Simulation summary

AuSr2P (space group Fm-3m)
functional: WC
hole mass (harmonic mean over directions): 0.156 m_e

LiYSSe (space group Cmm2)
functional: DFT (PBEsol)
hole mass (harmonic mean over directions): 0.418 m_e

In3AlAsSb3 (space group R3m)
functional: TASK
remark: doubtful: the gap is so narrow that the bands may be inverted
hole mass (harmonic mean over directions): 0.073 m_e

NbTl2KSe4 (space group I-42m)
functional: vdW-DF-cx
hole mass (harmonic mean over directions): 0.517 m_e

VNbCuO6 (space group P1)
functional: hybrid DFT (HSE06)
remark: doubtful
hole mass (harmonic mean over directions): 2.724 m_e

ZnCd4S4Se (space group R3m)
functional: DFT (PBEsol)
hole mass (harmonic mean over directions): 0.268 m_e
shear modulus (Hill average): 19.17 GPa
Young's modulus (Hill average): 52.13 GPa
elastic constant C11: 92.58 GPa
elastic constant C12: 48.13 GPa

In3AlO6 (space group R-3)
functional: DFT (r2SCAN)
remark: doubtful
hole mass (harmonic mean over directions): 4.058 m_e

HfAg2Br4Cl2 (space group C2/m)
functional: r2SCAN+D3(BJ)
remark: doubtful
hole mass (harmonic mean over directions): 1.226 m_e